Calculated properties

- CdSiP2 (cadmium silicon phosphide) (I-42d, tetragonal), temperature: 300, bands: hse06, carriers: holes, doping: 19: strained cells' stresses (r²SCAN) longitudinal modulus M passed to AMSET 141 GPa
- InSbS3 (Pnma, orthorhombic): strained cells' stresses (r²SCAN+rVV10) longitudinal modulus M passed to AMSET 61 GPa
- InGeTe3 (R-3, rhombohedral), temperature: 600, bands: hse06, carriers: holes, doping: 19: strained cells' stresses (r²SCAN+rVV10) longitudinal modulus M passed to AMSET 47 GPa
- Ag2CdGeTe4 (I-4, tetragonal): strained cells' stresses (r²SCAN) longitudinal modulus M passed to AMSET 62 GPa